{"compound": "super-Cmcm InSb", "system": "tin substitutional on antimony (6-fold site), 1 in 12", "method": "r2SCAN meta-GGA", "remark": "doubtful: this method may have relaxed the cell to another structure than the given one", "density of states within about 0.4 eV of the Fermi level [states/eV per atom]": 0.382}
{"compound": "Ca4Au2Ge", "space_group": "R-3m, No. 166", "system": "sodium substitutional on calcium (5-fold site), 25% Na", "method": "r²SCAN+SOC", "remark": "doubtful: the average over energy may be far from the value at the Fermi level itself, and can even change the other way", "density of states within about 0.4 eV of the Fermi level [states/eV per atom]": 0.342}
{"compound": "Ti2NbMo3", "space_group": "C2, No. 5", "method": "BEEF-vdW", "density of states within about 0.4 eV of the Fermi level [states/eV per atom]": 0.963}
{"compound": "RhPd3Ge4", "space_group": "Pm, No. 6", "method": "HSEsol", "density of states within about 0.4 eV of the Fermi level [states/eV per atom]": 0.217}
{"compound": "Au5In", "space_group": "R32, No. 155", "method": "BLYP", "density of states within about 0.4 eV of the Fermi level [states/eV per atom]": 0.296}
{"compound": "Au7Al5", "space_group": "C2/m, No. 12", "system": "silver substitutional on gold (next to 4 Al and 9 Au), 1 in 21", "method": "MS-B86bl", "density of states within about 0.4 eV of the Fermi level [states/eV per atom]": 0.268}
{"compound": "rutile VO2", "space_group": "P42/mnm", "method": "r2SCAN meta-GGA", "density of states within about 0.4 eV of the Fermi level [states/eV per atom]": 0.467, "spin polarisation near the Fermi level [%]": 99.59, "largest spin moment on one atom [μB]": 1.118}
{"compound": "TiV5Pd2", "space_group": "P-4m2, No. 115", "system": "tantalum substitutional on titanium, 1 in 4", "method": "HSE06 hybrid DFT", "density of states within about 0.4 eV of the Fermi level [states/eV per atom]": 0.796}
{"compound": "MgCu3Ga2", "space_group": "P63/mmc, No. 194", "method": "HISS", "density of states within about 0.4 eV of the Fermi level [states/eV per atom]": 0.225}
{"compound": "MgRh6Si4", "space_group": "P-6m2, No. 187", "system": "neutral silicon monovacancy (9-fold site), 33-atom cell", "method": "r2SCAN meta-GGA", "density of states within about 0.4 eV of the Fermi level [states/eV per atom]": 0.503}
{"compound": "La2Pt2Ga3Ge3", "space_group": "C2", "method": "DFT-LDA", "density of states within about 0.4 eV of the Fermi level [states/eV per atom]": 0.311}
{"compound": "Nb6RhNi", "space_group": "Pm-3, No. 200", "system": "neutral nickel on the rhodium site, 32-atom cell", "method": "DFT (PBEsol)", "density of states within about 0.4 eV of the Fermi level [states/eV per atom]": 1.025}
{"compound": "Y2Cu2Te", "space_group": "P-6m2, No. 187", "system": "nickel substitutional on copper (site 2 of 2), 1 in 12", "method": "GAM", "density of states within about 0.4 eV of the Fermi level [states/eV per atom]": 0.635}
{"compound": "ZrTa3C4", "space_group": "R-3m", "method": "SCAN+rVV10", "density of states within about 0.4 eV of the Fermi level [states/eV per atom]": 0.283}
{"compound": "Ir3RhSi4", "space_group": "Pm, No. 6", "system": "germanium substitutional on silicon (site 3 of 4), 1 in 16", "method": "r2SCAN meta-GGA", "density of states within about 0.4 eV of the Fermi level [states/eV per atom]": 0.349}
{"compound": "L21 MnFe2Si", "system": "cadmium substitutional on silicon, 1 in 8", "method": "r2SCAN meta-GGA", "density of states within about 0.4 eV of the Fermi level [states/eV per atom]": 0.904, "spin polarisation near the Fermi level [%]": -31.24, "net spin moment of the cell [μB]": 50.94, "largest spin moment on one atom [μB]": 2.727}
{"compound": "MnNiSe4", "space_group": "C2/m, No. 12", "method": "GAM", "density of states within about 0.4 eV of the Fermi level [states/eV per atom]": 0.508, "spin polarisation near the Fermi level [%]": 4.97, "largest spin moment on one atom [μB]": 3.333}
{"compound": "La2Co3CuAs4", "space_group": "P-4m2, No. 115", "method": "r2SCAN meta-GGA", "density of states within about 0.4 eV of the Fermi level [states/eV per atom]": 0.397, "spin polarisation near the Fermi level [%]": -5.62, "largest spin moment on one atom [μB]": 1.691}
{"compound": "ZrSnTe4", "system": "sheet", "method": "DFT-LDA", "density of states within about 0.4 eV of the Fermi level [states/eV per atom]": 0.486}
{"compound": "Nb14VSn", "space_group": "P4/mmm", "method": "optB88-vdW", "density of states within about 0.4 eV of the Fermi level [states/eV per atom]": 1.177}
{"compound": "ScHfP2", "space_group": "I41/amd, No. 141", "method": "r²SCAN+SOC", "density of states within about 0.4 eV of the Fermi level [states/eV per atom]": 0.310}
{"compound": "Mn3SiC", "space_group": "I4/mcm, No. 140", "method": "HSE06 hybrid DFT", "density of states within about 0.4 eV of the Fermi level [states/eV per atom]": 0.441, "spin polarisation near the Fermi level [%]": -18.77, "largest spin moment on one atom [μB]": 3.550}
{"compound": "LaNiSb", "space_group": "P63/mmc, No. 194", "system": "lead substitutional on antimony, 1 in 8", "method": "HSE06 hybrid DFT", "density of states within about 0.4 eV of the Fermi level [states/eV per atom]": 0.238}
{"compound": "MgAu6Ag", "space_group": "P-6m2, No. 187", "system": "cadmium substitutional on gold (site 2 of 2), 1 in 18", "method": "BEEF-vdW", "remark": "doubtful", "density of states within about 0.4 eV of the Fermi level [states/eV per atom]": 0.316}
{"compound": "PtZn3", "space_group": "Pm-3m, No. 221", "system": "neutral zinc monovacancy, 32-atom cell", "method": "r²SCAN+D3(BJ)", "density of states within about 0.4 eV of the Fermi level [states/eV per atom]": 0.292}
{"compound": "Hf3AlC2 MAX phase", "system": "neutral hafnium monovacancy (3-fold site), 36-atom cell", "method": "DFT (PBEsol)", "density of states within about 0.4 eV of the Fermi level [states/eV per atom]": 0.318}
{"compound": "Ba5Bi3O", "space_group": "Fmmm, No. 69", "method": "DFT (PBEsol)", "density of states within about 0.4 eV of the Fermi level [states/eV per atom]": 0.269}
{"compound": "ordered Sr4Te1.5Se1.5", "space_group": "C2/m, No. 12", "method": "SOGGA11", "density of states within about 0.4 eV of the Fermi level [states/eV per atom]": 0.304}
{"compound": "NbW3S4Te4", "space_group": "Pm", "system": "Se substituting for S (site 2 of 4), 1 in 8", "method": "r²SCAN+D3(BJ)", "density of states within about 0.4 eV of the Fermi level [states/eV per atom]": 0.354}
{"compound": "RuCoNi", "space_group": "I4mm, No. 107", "system": "platinum substitutional on nickel, 1 in 9", "method": "DFT (PBEsol)", "density of states within about 0.4 eV of the Fermi level [states/eV per atom]": 1.435, "spin polarisation near the Fermi level [%]": -6.36, "net spin moment of the cell [μB]": 10.51, "largest spin moment on one atom [μB]": 0.960}
{"compound": "Zr6AlO", "space_group": "R-3, No. 148", "system": "neutral aluminum monovacancy, 32-atom cell", "method": "DFT (PBEsol)", "density of states within about 0.4 eV of the Fermi level [states/eV per atom]": 1.030}
{"compound": "La3Ir7Pt2", "space_group": "C2/m", "system": "Ce substituting for La (16-fold site), 1 in 9", "method": "HSE06 hybrid DFT", "density of states within about 0.4 eV of the Fermi level [states/eV per atom]": 0.553}